1. InMnGaF6 (P312), (11-20) surface, 5.4 Å film: DFT (r2SCAN) electron affinity 2.4 eV
2. rhombohedral Cd3Hg2Se5 (cadmium mercury selenide) (No. 160), (11-20) face, 4.3-Å-thick slab: PET-OMat-S (machine-learned potential) γ_surf 0.2 J/m²
3. orthorhombic RbAlS2 (rubidium aluminum sulfide) (No. 40), point defect Rb_i (q = 0), calculated in a cell of 48 atoms: DFT (r2SCAN) largest displacement magnitude among host-lattice atoms 1.711 Å
4. Cs2PbCl2Br2 (I4/mmm), (001) surface, 8.9 Å film: hybrid DFT (HSE06) ionisation energy 5.5 eV
5. TiPd8 (I4/mmm): BLYP calculated band gap 0.0 eV
6. ZnSc2Se4 spinel: PET-MAD-S 1.6 (machine-learned potential) formation energy -1.7 eV per atom
7. orthorhombic CoNi5Si6 (cobalt nickel silicide) (No. 25), point defect Si_Ni (q = 0) (site 2 of 5), calculated in a cell of 48 atoms: DFT-PBEsol electronic density of states near the Fermi level (within about 0.4 eV) 0.332 states/eV per atom
8. WV2O6 (P42/mnm), Ta substituting for V, 1 in 8: DFT (r2SCAN) electronic density of states near the Fermi level (within about 0.4 eV) 0.288 states/eV per atom, spin polarization near the Fermi level 94.58 %, total spin magnetic moment of the cell 16 μ_B, maximum site-projected spin moment 1.728 μ_B
9. monoclinic CaIn2Te2S2 (No. 5): DFT-PBEsol volume 29 Å3/atom
10. rhombohedral Al7P6As (No. 160), point defect Va_P (q = 0) (site 3 of 6), 56-site supercell, all Δμ = 0 relative to the elemental phases: AM05 (remark: doubtful: it includes the strain energy of another functional's geometry) defect formation energy 4.0 eV
11. monoclinic MoVSe2Te2 (No. 6), isolated sheet, N = 3 layers: rVV10 net magnetization 0.1 μB per atom
12. tetragonal Mg2Zr2PdAuIn2 (No. 115): r2SCAN+rVV10 reflectance (589 nm) 42.98 %, n(589 nm) 2.819, absorption index k at 589 nm 2.278, n(193 nm) 1.394, absorption index k at 193 nm 2.530